Simulation summary

We ran DFT-PBEsol on Al3InP4 [P-43m] (+1% biaxial strain in the (001) plane) and found that its minimum optical phonon frequency ω$_{min}$ at the Γ point (imaginary modes negative) is 91.94 cm^-1.

We ran DFT-PBE on MnFe$_{2}$CoNi$_{8}$ [P4/mmm] (-3% [001] uniaxial strain) and found that its avg. transverse strain ε$_{T}$ is 1.178 %.

We ran SevenNet-0 (machine-learned potential) on HfSi$_{5}$C$_{6}$ [P3m1] and found that its E$_{f}$ is -0.22 eV atom⁻¹.

We ran hybrid DFT (HSE06) on a sheet of InGaSSe (in-plane ε$_{xx}$ = ε$_{yy}$ = +1.5%) and found that its ionisation energy is 6.49 eV.